BaSrCoN$_{2}$ (C2/m); r2SCAN; bulk elastic modulus: 45 GPa
Ti$_{4}$CrGe$_{3}$ (I4/mcm); r2SCAN; formation enthalpy: -0.63 eV/atom
Ba$_{2}$Zn$_{2}$Sb$_{3}$ (C2/m); r²SCAN+rVV10; ρ: 5.84 g cm⁻³; signed distance to the hull of all other phases (positive above): 20 meV atom⁻¹; cohesive energy per atom: 3.13 eV/atom; N(E$_{F}$): 0.02 per eV per atom
YCoCu (Imma); r2SCAN; magnetization M: 0.00 μB/atom